Ru, (001) film, about 10 Å thick, with Mo for the outermost Ru by LDA -> electron work function 5.0 eV
PdPtGeSi in Pmn2_1, No. 31 by PBEsol -> volume 15 Å3/atom
Ga2TeS in Pmn2_1, No. 31 by PBE (remark: doubtful) -> static εr 14
Si2GeN4 in Fd-3m by PBE (remark: doubtful: it includes the strain energy of another functional's geometry) -> Si3N4–Ge3N4 mixing energy (Fd-3m endmembers as reference) -50.84 meV/atom
GaAlAs2 in Pmn2_1, No. 31 by PBEsol -> volume 23 Å3/atom
Hf3Si2 (100) surface in P4/mbm, No. 127, t_film = 14.0 Å by r2SCAN -> surface energy σ 2.5 J/m^2
double perovskite barium magnesium tungstate, Ta_W, on 1 of 4 sublattice sites by PET-OMAD-S (machine-learned potential) -> substitution energy -1.3 eV
ZrS, (10-10) film, about 12 Å thick, with N for the outermost S by HSE06 -> computed bandgap energy 0.0 eV